## Ti4InSnC2 (P-6m2, No. 187)
PBEsol results
average DOS within approximately ±0.2 eV of the Fermi level: 0.375 states/eV per atom
G_VRH: 104.9 GPa
Hill-averaged Young's modulus: 253.0 GPa
C11: 296.4 GPa
C12: 79.76 GPa
C13: 67.89 GPa

## Ta2NbCN2 (P3m1, No. 156), O substituting for N (next to 6 Ta), 1 out of 8
optB86b-vdW results
average DOS within approximately ±0.4 eV of the Fermi level: 0.359 states/eV per atom

## Ni5GeAs2(001) surface (Immm, No. 71), 16.8 Å thin film
LDA results
average DOS within approximately ±0.2 eV of the Fermi level: 0.621 states/eV per atom

## H2InAsO5 (P-1, No. 2), Cd substituting for In, 1 out of 4
HSE06 results
computed HOMO-LUMO gap: 2.315 eV
net μ_spin per cell: 1 Bohr magnetons
highest spin magnetic moment among all atomic sites: 0.484 Bohr magnetons

## InSnI3 (C2/m, No. 12)
HSE06 results
E_f: -0.60 eV atom⁻¹

## CaMg6VO8 (P4/mmm, No. 123)
HSE06 results
remark: doubtful
computed largest energy gap near the Fermi level: 2.337 eV

## Na2AgPbCl6 (R3, No. 146), F substituting for Cl (site 2 of 2), 1 out of 24
HSE06 results
remark: doubtful: it includes the strain energy of another functional's geometry
substitution energy E_sub: -1.94 eV

## In6PSb5(100) surface (C2, No. 5), 20.4 Å thin film
LDA results
ionization potential: 4.63 eV

## FePtNi5 (R3m, No. 160)
PBEsol results
E_f: 0.04 eV atom⁻¹

## Ni2CuAl (R-3m, No. 166)
MACE-MPA-0 (machine-learned potential) results
G_VRH: 65.78 GPa
Hill-averaged Young's modulus: 173.2 GPa
C11: 261.8 GPa
C12: 117.2 GPa
C13: 91.11 GPa
C33: 292.7 GPa

## CaYAuGe (F-43m, No. 216), Al substituting for Ge, 1 out of 8
r²SCAN+SOC results
average DOS within approximately ±0.4 eV of the Fermi level: 0.294 states/eV per atom

## SbSI (C2/m, No. 12), Se substituting for I, 1 out of 12
r²SCAN+D3(BJ) results
lattice parameter along the a axis: 12.75 Å
b: 4.034 Å
length of lattice vector c: 8.902 Å
average distance from the dopant site to its 2 nearest neighbors: 2.650 Å
change in average atomic volume: -0.792 %

## In2S3 (P1, No. 1)
HISS results
computed largest energy gap near the Fermi level: 2.164 eV
computed HOMO-LUMO gap: 2.164 eV
measured: In2S3 (β, I41/amd): band gap = 2.0 eV (direct)

## TiNbCu (P4/nmm)
PBEsol results
compression modulus: 152 GPa

## TiCoNiCu (P4mm, No. 99)
mBEEF results
net magnetization: 0.15 μB per atom

## HgZn5Se3Te3 (Cm), neutral Zn vacancy (site 4 of 5), 36-atom cell, from the pure elements
HSE06 results
remark: doubtful: it includes the strain energy of another functional's geometry
defect formation enthalpy ΔH_f: 3.37 eV

## BaPdGe2 (R-3m, No. 166)
PBEsol results
lowest ω_opt(Γ) (< 0 if imaginary): 89.49 cm⁻¹

## Rb2PuCl6(10-10) surface (P-3m1, No. 164), 18.8 Å thin film
PBEsol+U results
remark: doubtful: it includes the strain energy of another functional's geometry
surface energy: 0.09 J/m²

## Hf2ZrTiN4 (R-3m), (11-20) surface, 7.9 Å film
optPBE-vdW results
average DOS within approximately ±0.2 eV of the Fermi level: 0.545 states/eV per atom

## Zr2Ti5N7 (R-3m, No. 166), Pb substituting for Ti (site 3 of 3), 20% Pb doping
HSE06 results
average DOS within approximately ±0.4 eV of the Fermi level: 0.196 states/eV per atom

## BaCuMnSe3 (Cmcm), (110) surface, 3.8 Å film
PBEsol results
ionization potential: 4.45 eV

## In2GaTeSe2, free-standing 2D crystal
N12 results
remark: doubtful
ionization potential: 5.20 eV

## OsO2Cl2, F substituting for Cl in a sheet, 1 out of 8
PBEsol results
lattice parameter along the a axis: 3.693 Å
thickness between the outermost atoms: 4.647 Å
mean separation between the doped site and its nearest neighbour (NN): 1.906 Å
relative change in area per atom: -0.072 %

## CePdAl3(100) surface (I4mm, No. 107), 6.4 Å thin film
HSE06 results
average DOS within approximately ±0.2 eV of the Fermi level: 0.871 states/eV per atom